Computed values

AlN, zirconium–germanium complex (Zr_Al–Ge_Al), charge -1, spin 1/2, about Cs symmetry, nucleus: Al with 4 N at 1.88 to 1.90 Å, 5.3 Å from the atom with the most spin, mean of 2 alike by r2SCAN on HSE06 geometries (remark: the isotropic part lacks core polarization) => isotropic ²⁷Al hyperfine coupling a 9.43 MHz, axial ²⁷Al hyperfine coupling b (A∥ = a + 2b) 0.65 MHz
corundum (Al2O3), fluorine–chlorine complex (F_O–Cl_O), charge +1, spin 1/2, about C1 symmetry, nucleus: Al with 4 O at 1.77 to 2.01 Å and 1 Cl at 2.18 Å, 2.56 Å from the atom with the most spin by DD-PBE0 on HSE06 geometries (remark: this charge is never the stable one; the isotropic part lacks core polarization) => isotropic ²⁷Al hyperfine coupling a 495 MHz, axial ²⁷Al hyperfine coupling b (A∥ = a + 2b) 25.6 MHz